Calculated properties

1. GaSb (F-43m), recoiling Sb atom, bonded to 4 Ga, 144-atom cell at 0 K: r²SCAN molecular dynamics (remark: not checked against measurements) ⟨E_d⟩ for any residual damage over 6 randomly chosen directions 13.6 eV, lowest threshold displacement energy for any lasting damage, of 10 directions tried 7.93 eV, mean threshold displacement energy for a Frenkel pair, not necessarily of the struck atom, over 6 random directions 14.7 eV, E_d,min for a Frenkel pair of any atom, not just the primary knock-on atom, over 10 directions tried 7.93 eV